First-principles data

When KTl2TmCl6 [R-3] is calculated with HSE06 hybrid DFT (remark: 4f levels left out), the calculated band-gap energy (incl. SOC) is 4.81 eV and the calculated minimum direct band gap with spin-orbit coupling is 4.81 eV. When Cu2PuRb2S4 [C2/m, monoclinic] is calculated with r2SCAN meta-GGA, the calculated band-gap energy (incl. SOC) is 0.32 eV. When Ca2IrO6Sr2 [C2, monoclinic] is calculated with r2SCAN meta-GGA, the calculated band-gap energy (incl. SOC) is 0.30 eV. We ran r2SCAN meta-GGA on AgIrF5 [C2/c] and found that its calculated band-gap energy (incl. SOC) is 0.62 eV. When PtSe [P42/mmc, tetragonal] is calculated with GW (G0W0 from HSE06), the calculated band-gap energy (incl. SOC) is 1.09 eV. We ran HSE06 hybrid DFT on a chemically disordered alloy of CdSnAsP [I-42d, tetragonal] and found that its calculated band-gap energy (incl. SOC) is 0.69 eV. We ran HSE06 hybrid DFT on BiCs3Pm2Se6 [C2/m, monoclinic] (remark: 4f levels left out) and found that its calculated band-gap energy (incl. SOC) is 2.69 eV and its calculated minimum direct band gap with spin-orbit coupling is 2.74 eV. We ran HSE06 hybrid DFT on PbEr2S4 [Pnma] (remark: 4f levels left out) and found that its calculated band-gap energy (incl. SOC) is 2.68 eV and its calculated minimum direct band gap with spin-orbit coupling is 2.94 eV. We ran r2SCAN meta-GGA on BiNa4S8Tb3 [R-3m, rhombohedral] (remark: 4f levels left out) and found that its calculated band-gap energy (incl. SOC) is 2.49 eV. We ran HSE06 hybrid DFT on LaAuOSe [P21] and found that its calculated band-gap energy (incl. SOC) is 2.07 eV and its calculated minimum direct band gap with spin-orbit coupling is 2.10 eV.